Calculated properties

compound & symmetry & case & method & remark & result \\
\hline
SiH2CH3 adsorbed on Si-terminated CoSi2(111) precovered with 3.4 (EtCp) per nm² & - & 1.49 nm² cell & optB88-vdW//rev-vdW-DF2 & the same calculation in rev-vdW-DF2 missed its lab check on clean surfaces; the layer has a lower arrangement that the search missed; the clean surface's cell may differ in width & adsorption energy penalty vs. the clean surface (positive = weaker binding) 0.33 eV \\
zirconium disilicide & Cmcm, #63 & Na diffusing by the vacancy mechanism, on Si's site, paired with a vacancy of Si, axes c < a < b & r2SCAN & - & Bader atomic charge of sodium in the transition-state configuration 0.73 e; m_Na at the TS 0 μ_B; defect relaxation volume in the saddle-point configuration 6.7 Å3; nearest sodium-silicon distance at the transition state 2.71 angstrom; nearest sodium-zirconium distance at the transition state 2.87 angstrom \\
hydroxylated α-Al2O3(1-102), with 4.1 terminal OH and 4.1 bridging OH per nm², after replacing 8.2 OH per nm² by F & - & 1.22 nm² cell & RPBE//r2SCAN+rVV10 & a rebuilt layer, which a real surface needn't reach; the starting surface has a lower form & vacuum level offset between the modified and unmodified surfaces (modified minus unmodified), referenced to the bulk-like region of the slab 1.28 eV \\
aluminium antimonide & - & Pd-for-Al substitution (Pd_Al) & r2SCAN+rVV10 & this charge state isn't settled & closest palladium–antimony distance, charge state +1 2.58 angstrom; displacement of Pd from the lattice site in charge state +1 0.21 angstrom; closest palladium–antimony distance, charge state -1 2.58 angstrom; displacement of Pd from the lattice site in charge state -1 0.02 angstrom \\
amorphous InZnO_x (In/Zn = 1/1) & - & O atom (bonded to 1 In and 3 Zn; 2.94 Å from the defect) at an O vacancy holding one H (charge -1; as H on metal; the missing O was bonded to 3 In; nearest metals In at 2.1 Å, In at 2.2 Å, In at 2.3 Å, Zn at 3.1 Å and Zn at 3.2 Å) & r2SCAN & such values missed their lab check; a learned potential made the glass; it may ionize in a larger cell; metals trap two of the electrons, and in HSE06 such forms are almost never as stable as charge +1; the sign means little, as η is near 1 & ¹⁷O quadrupolar coupling constant C_Q 1.56 MHz; EFG asymmetry parameter η 0.90 \\
amorphous InGaZnO4 with 6.9 OH/nm² & - & band of the bend of OH bonded to Ga and In (the higher in wavenumber of 2 such; one mode per cell) at the reacting site after the step O-H* + TiCl4 → O-TiCl3* + HCl, 1.2 nm² cell & rev-vdW-DF2 & such values missed their lab check in r2SCAN+rVV10; one small patch, and a learned potential made the glass; the product may have lower forms & harmonic vibrational frequency 1003 cm^-1 \\
bare Cu2O(111) & - & surface Cu atom (bonded to H and O, and to 2 Si of the adsorbate; 0.1 Å below the adsorbate-free surface's top heavy atom) beside reacted Si2H6 (split into SiH3 (on Cu and O) and SiH3 (on Cu)), coverage 0.81 per nm² & HSE06 ΔSCF on r2SCAN+rVV10 geometries & its lab check passed, but had no case like this; another termination may be more stable; the surface is metastable, as it has a lower form; includes a rearrangement of the slab; its calibration, in a metal, may not carry over; other products may be lower; less sure for a transition metal in a compound & binding energy Eb of the copper 2p3/2 level with respect to the vacuum level of the surface without adsorbates (calibrated to one measured line) 938.44 eV \\
rock-salt MgO supercell with 8 of its 16 Mg atoms replaced by Zn & - & one quasi-random cell, stress-free & HSE06 on r2SCAN+rVV10 geometries & not checked against measurements & total energy referenced to 0.5 NaCl-type MgO plus 0.5 wurtzite-type ZnO 127.8 meV per formula unit \\
pristine Ta(110) & - & ordered monolayer of the phosphonic acid C11H26NO3P (R-PO(OH)2 → RPO3H* + ½ H2, R = 11-aminoundecyl), 4.35 molecules per nm², 1 per cell & rev-vdW-DF2 & - & number of gauche dihedrals in the tail chains 0 per cell; average number of bonds formed with the substrate 2 per molecule; mean molecule–substrate oxygen–tantalum bond distance 2.13 angstrom \\
In at the Σ3 symmetric tilt boundary with (112) boundary plane and [1-10] tilt axis in fcc Rh & - & substituting for Rh 3.6 Å from the boundary plane, one solute atom per 0.71 nm² & r2SCAN & this method missed its lab check & segregation energy ΔE_seg from a bulk Rh substitutional site (negative if bound) -0.04 eV \\
amorphous InZnO_x (In/Zn = 1/3) & - & O atom (bonded to 1 In and 3 Zn; 2.41 Å from the defect) at an O vacancy holding one H (charge -1; as H on metal; the missing O was bonded to 3 In and 1 Zn; nearest metals In at 1.6 Å, In at 2.0 Å, Zn at 2.3 Å, In at 2.7 Å and In at 3.6 Å) & r2SCAN & such values missed their lab check; a learned potential made the glass; it may ionize in a larger cell; metals trap two of the electrons, and in HSE06 such forms are almost never as stable as charge +1 & ¹⁷O quadrupolar coupling constant C_Q 3.40 MHz; EFG asymmetry parameter η 0.38 \\
NO on Se's site in free-standing monolayer 1T-PtSe2 & - & - & rev-vdW-DF2 & depends on the cell's size; a lower bound, as the guest's own compounds aren't counted; not checked against measurements & E_form (neutral), Pt-rich, N from N2(g) and O from O2(g) 0.73 eV; E_form (neutral), Se-rich, N from N2(g) and O from O2(g) 1.17 eV \\